Simulation summary

Task: estimate the PBEsol result for strontium orthogermanate (No. 40).
Answer: E_f -2.54 eV per atom

Task: estimate the r²SCAN result for GaSiSb (No. 164).
Answer: E_f -0.01 eV per atom

Q: What does r²SCAN give for Sc2InAlN4 (No. 12)?
A: The E_f is -1.36 eV per atom.

Q: What does HSE06 give for Rb3ScAl2Sb3H3 (No. 146)?
A: The E_f is -0.46 eV per atom.

Task: estimate the TM result for Mo2S2SeTe (No. 156) (remark: doubtful: it includes the strain energy of another functional's geometry).
Answer: E_f -0.52 eV per atom

Q: What does r²SCAN give for ZrSnO4 (No. 109)?
A: The E_f is -2.74 eV per atom.

Q: What does r2SCAN+rVV10 give for TiGeO4 (No. 113)?
A: The E_f is -2.60 eV per atom.

Task: estimate the vdW-DF-C09 result for Sr2PbSnO6 (No. 14) (remark: doubtful: it includes the strain energy of another functional's geometry).
Answer: E_f -2.19 eV per atom

Q: What does PBEsol+D3 give for Ga2SeS (No. 8) (remark: doubtful: it includes the strain energy of another functional's geometry)?
A: The E_f is -0.58 eV per atom.

Q: What does PBEsol give for Zn2Al3GaO8 (No. 166)?
A: The E_f is -2.48 eV per atom.

Task: estimate the HSE06 result for TiB3N4 (Pm).
Answer: E_f -0.99 eV per atom

Task: estimate the r2SCAN+SOC result for ScZrV2P2 (I4mm).
Answer: E_f -1.22 eV per atom

Task: estimate the AM05 result for Sn3Te2I2 (C2/m) (remark: doubtful: it includes the strain energy of another functional's geometry).
Answer: E_f -0.39 eV per atom

Q: What does BEEF-vdW give for CrFeCoSi (No. 216)?
A: The E_f is -0.27 eV per atom.

Task: estimate the r2SCAN+SOC result for BeCuGe2As4 (No. 121) (remark: doubtful: it includes the strain energy of another functional's geometry).
Answer: E_f -0.11 eV per atom

Q: What does rev-vdW-DF2 give for Ba3NAs (No. 194)?
A: The E_f is -0.91 eV per atom.

Q: What does PBEsol give for MnZnGe (P4/nmm) (remark: not the ground state)?
A: The E_f is -0.08 eV per atom.

Task: estimate the HSE06 result for MnFe2Pb3 (No. 65).
Answer: E_f 0.17 eV per atom

Q: What does BEEF-vdW give for Sn3C (No. 166)?
A: The E_f is 0.52 eV per atom.

Q: What does PET-OMAD-S (machine-learned potential) give for Mg2CdZnTe4 (No. 82)?
A: The E_f is -0.60 eV per atom.

Q: What does PET-MAD-S 1.6+D3(BJ) (machine-learned potential) give for Cs6Au2IBr3 (No. 5)?
A: The E_f is -1.49 eV per atom.

Q: What does HSE06 give for CdNbNi2 (No. 123)?
A: The E_f is -0.02 eV per atom.

Task: estimate the LDA result for BaSrPdAg (No. 216).
Answer: E_f -0.34 eV per atom

Task: estimate the HSE06 result for SrWS4 (No. 88).
Answer: E_f -1.03 eV per atom

Task: estimate the MS2 result for Na2Al2Se3S (P1) (remark: doubtful: it includes the strain energy of another functional's geometry).
Answer: E_f -1.17 eV per atom

Task: estimate the PBEsol result for Zr2MgIn (Cmmm).
Answer: E_f -0.19 eV per atom

Task: estimate the r²SCAN result for Ti4GaB2S (No. 187).
Answer: E_f -0.86 eV per atom

Task: estimate the r2SCAN+D3(BJ) result for PtBr2ClI (No. 12).
Answer: E_f -0.54 eV per atom

Q: What does PET-OMAD-S (machine-learned potential) give for ScGa6AlN8 (No. 111)?
A: The E_f is -0.83 eV per atom.

Task: estimate the r²SCAN result for V6GeSi (No. 200).
Answer: E_f -0.45 eV per atom

Q: What does HSE06 give for Zn3SeC3 (No. 187)?
A: The E_f is 0.72 eV per atom.

Task: estimate the AM05 result for Co2B (C2/m) (remark: doubtful: it includes the strain energy of another functional's geometry).
Answer: E_f -0.26 eV per atom